{"formula": "orthorhombic intermetallic Nb6W5Ni", "sg": "Immm", "xc": "r²SCAN", "calculated energy gap [eV]": 0.00}
{"formula": "K2NaLaF6", "sg": "I4/m", "case": "-0.75% biaxial strain in the (001) plane", "xc": "GGA-PBEsol", "remark": "doubtful", "direction-averaged hole mass mh (harmonic mean) [m_0]": 3.676}